Task: estimate the r2SCAN on HSE06 geometries result for V_{Zn}-Cu_{Zn} in wurtzite ZnO [P6_3mc, hexagonal] (charge +1, spin 2, about C1 symmetry, nucleus: Cu with 4 O at 1.82 to 1.94 Å, part of the defect and with the most spin) (remark: not checked against measurements; the ground state is unsure; sensitive to the k-mesh; rough, as it's sensitive to the k-mesh).
Answer: quadrupole coupling eQVzz/h of ⁶³Cu 34.7 MHz

Task: estimate the GGA-PBEsol result for an Ar_{Sc} center in Al3Sc [Pm-3m, cubic] (remark: not checked against measurements).
Answer: formation energy relative to that of Ar's most stable site (extreme Al-rich limit, where a native defect costs no energy) 0.00 eV, formation energy relative to that of Ar's most stable site (extreme Sc-rich limit, where a native defect costs no energy) 1.27 eV and formation energy relative to that of Ar's most stable site (chemical potentials midway between their two extremes) 0.00 eV

Task: estimate the HSE06+rVV10 on r2SCAN+rVV10 geometries result for lone Na atom on a free-standing 1H-MoS2 sheet, one layer thick, with Re substituting for one Mo (remark: the same calculation in r2SCAN+rVV10 missed its lab check).
Answer: binding energy (at its deepest site, against the free atom, positive if bound) 1.74 eV, energy relative to the free atom (at the transition state for passing through) 5.31 eV, energy relative to an adatom on the pristine sheet (at its deepest site) -0.28 eV and energy relative to an adatom on the pristine sheet (at the transition state for passing through) 6.78 eV

Task: estimate the r2SCAN+rVV10 result for a shorted capacitor of tetragonal (P4mm) PbTiO3 (001) between Rh(001) electrodes (17 cation planes thick, ending in TiO2, fcc Rh strained to fit the film, abrupt single-domain model, planes counted from the interface that the polarization points away from) (remark: not checked against measurements).
Answer: mean cation Bader charge in cation plane 1 2.21 e, mean cation Bader charge in cation plane 2 1.44 e, mean cation Bader charge in cation plane 3 2.30 e, mean cation Bader charge in cation plane 4 1.43 e, mean cation Bader charge in cation plane 5 2.30 e and mean cation Bader charge in cation plane 6 1.43 e

Task: estimate the r2SCAN+rVV10 result for Ba-doped rutile TiO2 with 1 Ba replacing Ti and 2 interstitial H per 16 formula units (stress-free P1 structure, lowest-energy arrangement identified) (remark: not checked against measurements; the rutile cell is partly reconstructed; the rutile cell can't hold a distortion that may lower it).
Answer: mean bond length of Ti 1.937 Å, shortest bond of Ti 1.801 Å, effective coordination number of Ti 5.3, largest displacement of Ti from its ideal site 0.41 Å, mean bond length of Ba 2.444 Å and shortest bond of Ba 2.383 Å

Q: What does optB88-vdW//rev-vdW-DF2 give for atomic Si on SiCl-precovered Mo(110) (7.1 SiCl/nm²) (slab cell with a surface area of 1.12 nm²) (remark: the same calculation in rev-vdW-DF2 missed its lab check on clean surfaces)?
A: The formation energy (against SiH4(g) and H2(g)) is 0.30 eV and the change in adsorption energy from the clean surface (positive if weaker) is 1.35 eV.

Q: What does ωB97M-V//ωB97X-D3(BJ) give for gaseous AlCl2(NEtMe) (name: dichloro(ethylmethylamido)aluminium)?
A: The N 2p share of the orbital emptied by vertical ionization is 69 %, the H 1s share of the orbital emptied by vertical ionization is 13 %, the C 2p share of the orbital emptied by vertical ionization is 8 %, the Al 3p share of the orbital emptied by vertical ionization is 4 % and the root-mean-square radius of the orbital emptied by vertical ionization is 1.6 Å.

Q: What does optB88-vdW on rev-vdW-DF2 geometries give for an ordered monolayer of the thiol C4H10S (R-SH → RS* + ½ H2, R = butyl) on bare Ru(0001) (4.54 molecules per nm², 2 per cell) (remark: not checked against measurements)?
A: The reaction energy per molecule (from the uncoated surface and the gas, negative if favourable) is -2.40 eV.

Q: What does r2SCAN+rVV10 give for the reaction H2S(g) → S(surface) + H2(g) on initially unpassivated nickel (111) surface with sulfur adsorbed to an areal density of 4.8 atoms/nm² (0.62 nm² slab cell) (remark: this method missed its lab check)?
A: The mean reaction energy (from zero up to this coverage) is -2.08 eV.

Q: What does B2GP-PLYP-D3(BJ)//ωB97X-D3(BJ) give for the gas-phase dissociation AlMe(NHMe) → AlMe + NHMe (remark: not checked against measurements)?
A: The bond dissociation energy at 0 K is 2.70 eV.

Q: What does LAK on r2SCAN geometries give for an O atom (bonded to 3 In; 2.96 Å from the defect) at interstitial H (charge -1; as H on metal; nearest metals In at 1.7 Å, Ga at 2.9 Å, In at 3.0 Å, In at 3.4 Å and In at 3.4 Å) in a-InGaZnO (In:Ga:Zn = 3:1:2) (remark: such values missed their lab check; a learned potential made the glass; usually not the lowest form at this charge)?
A: The quadrupole coupling C_Q of ¹⁷O is 5.88 MHz.

Task: estimate the scalar-relativistic CCSD(T) result for the isolated neutral Cl–Ca diatomic system (lowest electronic state obtained, classical binary collision, repulsive part of the potential only, energy in the centre-of-mass frame) (remark: not checked against measurements).
Answer: momentum-transfer cross section (at 100 eV) 3.54 Å² and momentum-transfer cross section (at 300 eV) 2.02 Å²

Q: What does r2SCAN+rVV10 give for wurtzite GaN containing 41.7 at.% scandium relative to total cations (film orientation (0001), biaxial strain +3%, one Ga28Sc20N48 SQS, switching path: uniform, via layered hexagonal) (remark: this method missed its lab check; real films switch at far lower fields)?
A: The intrinsic coercive field from the path's steepest slope (forward) is 12.4 MV/cm and the intrinsic coercive field from the path's steepest slope (backward) is 12.5 MV/cm.

Q: What does ωB97X-D3(BJ) give for gaseous RuOCl2⁻ (doublet, anion of: dichlorooxoruthenium)?
A: The harmonic wavenumber (mode 1 of 6 in ascending order) is 91 cm-1, the harmonic wavenumber (mode 2 of 6 in ascending order) is 110 cm-1, the harmonic wavenumber (mode 3 of 6 in ascending order) is 188 cm-1, the harmonic wavenumber (mode 4 of 6 in ascending order) is 322 cm-1, the harmonic wavenumber (mode 5 of 6 in ascending order) is 368 cm-1 and the harmonic wavenumber (mode 6 of 6 in ascending order) is 1056 cm-1.

Q: What does ωB97M-V//ωB97X-D3(BJ) give for the gas-phase dissociation Mo(acac)2 → Mo(acac) + acac (acac: acetylacetonato) (remark: not checked against measurements; a ground state's spin is unsure)?
A: The bond dissociation energy at 0 K is 5.49 eV.

Task: estimate the scalar-relativistic LDA result for an isolated pair of neutral Al and Tl atoms (lowest electronic state found, relative to the separate atoms) (remark: not checked against measurements; lacks spin-orbit coupling, which matters here).
Answer: interaction energy (1 Å apart) 130.2 eV, interaction energy (1.1 Å apart) 83.01 eV, interaction energy (1.2 Å apart) 53.73 eV, interaction energy (1.3 Å apart) 35.17 eV, interaction energy (1.4 Å apart) 23.10 eV and interaction energy (1.5 Å apart) 15.05 eV

Task: estimate the rev-vdW-DF2 result for WO2I2* → WOI2* + O* on the Si-terminated tetragonal WSi2(112) surface (remark: this method puts whole depositions too far uphill; the surface itself rearranges).
Answer: reaction energy (each species adsorbed separately) -0.28 eV

Q: What does r2SCAN-D4/SMD//B3LYP-D4 give for aqueous In-P scission with HF2⁻ as the etching species (In(OH)2(H2O)-PH2 cluster for InP) (1 M etchant, 3 more waters treated explicitly, bond from the metal to the incoming group forms first) (remark: this method missed its lab check; the metal has fewer neighbors than in many solids, so may react far more easily than its film; the metal may hold too few waters; ωB97M-V's barriers on metals are below measured ones)?
A: The Gibbs energy barrier at 25 °C (largest rise from the reactants or any minimum reached first, even off the path) is 69.7 kJ/mol and the log10 of the Eyring rate per bond in s⁻¹ (25 °C, 1 mol/L of etchant) is 0.6.

Task: estimate the r²SCAN result for a free-standing (111) slab, 1.32 nm thick, of Rh [Fm-3m, cubic] (6 monolayers, 300 K, transport along [1-21]) (remark: not checked against measurements; magnetic here, unlike the bulk, perhaps spuriously; functionals differ widely on its moments).
Answer: ballistic conductance per width (Fermi level shifted by -0.2 eV) 32.8 G₀/nm, ballistic conductance per width (Fermi level shifted by -0.1 eV) 31.9 G₀/nm, ballistic conductance per width (Fermi level shifted by +0.1 eV) 30.0 G₀/nm and ballistic conductance per width (Fermi level shifted by +0.2 eV) 30.5 G₀/nm

Task: estimate the HSE result for a near-interface O vacancy in SiO2/4H-SiC(11-20) (3.9 Å deep in the a-SiO2 layer measured from interface 1, bonded to 2 Si) (remark: one site in one model; one charge is only metastable; this method missed its lab check; includes rebonding).
Answer: vertical level above valence band of 4H-SiC (charge +1 to 0) 3.41 eV, relaxation energy after the vertical transition (charge +1 to 0) 4.86 eV and mass-weighted displacement ΔQ between the charge states (+1/0) 10.1 amu^½ Å

Task: estimate the HSE06-D3(BJ)//r2SCAN+rVV10 result for the reaction Al* + PMe3(g) → Al(PMe3)* at a top Al atom (originally bonded to 5 F) on 5-coordinate surface site on α-AlF3(01-12) (1.92 nm² slab cell) (remark: not checked against measurements).
Answer: reaction energy of the ligand's uptake -2.12 eV

Q: What does PBE0-D3(BJ) on r2SCAN+rVV10 geometries give for the reaction Na-O + H2O → Na-OH + H-O of one molecule with one Na-O bond in Na2Si2O5 (amorphous) (lowest-lying among such bonds considered) (remark: barely checked against measurements; a learned potential made the glass; probably about 0.2 eV too low, to judge by coupled cluster on molecules; the search is unsure in glasses with a metal; not counting bonds whose product is barely a minimum; includes a lasting rearrangement of the glass)?
A: The transition-state energy (relative to the free gas and the empty glass) is -0.63 eV.

Q: What does PBEsol on HSE06 geometries give for a H_{i} center in θ-Al2O3 [C2/m, monoclinic] (charge 0, spin 1/2, about Cs symmetry, nucleus: Al with 6 O at 1.83 to 2.01 Å, 4.29 Å from the atom with the most spin) (remark: this charge is never the stable one; the isotropic part lacks core polarization)?
A: The isotropic ²⁷Al hyperfine coupling a is 24.2 MHz and the axial ²⁷Al hyperfine coupling b (A∥ = a + 2b) is 1.55 MHz.

Q: What does r²SCAN give for an O atom (bonded to 2 In and 1 Zn; to 2 In and 2 Zn without the defect; 2.60 Å from the defect) at interstitial H (charge -1; as a hydroxyl; nearest metals Zn at 2.3 Å, Zn at 2.4 Å, In at 2.5 Å, Zn at 2.8 Å and Zn at 3.1 Å) in amorphous In-Ga-Zn oxide (In:Ga:Zn = 1:1:2) (remark: not checked against measurements; a learned potential made the glass; metals trap two of the electrons, and in HSE06 such forms are almost never as stable as charge +1; without the cell's charged background, about 0.2 eV higher per unit of positive charge; with the core hole its sign may differ)?
A: The initial-state O 1s binding-energy shift (relative to its element's mean in the defect-free film) is -0.58 eV and the initial-state O 1s binding-energy shift (relative to the same atom without the defect) is -0.77 eV.